{"formula": "CaSn3Se2S2", "sg": "P4/mmm", "xc": "PBE", "volume [Å³/atom]": 26}
{"formula": "monoclinic InAl₂N₃", "sg": "Cm", "xc": "SCAN", "volume [Å³/atom]": 12}